{"compound": "SrTi2As2O", "space_group": "P4/mmm, no. 123", "method": "r2SCAN", "shear elastic modulus [GPa]": 27, "Young's modulus (Y) [GPa]": 73}